Simulation summary

RbBr [P6$_3$/mmc, hexagonal] by r2SCAN → mean electronic relative permittivity 2.409, long-wavelength refractive index (mean over directions) 1.552, birefringence (extraordinary less ordinary index) 0.027; vs expt.: RbBr (Fm-3m): electronic permittivity = 2.33; RbBr (rock-salt, Fm-3m): refractive index = 1.5646 (at 486 nm)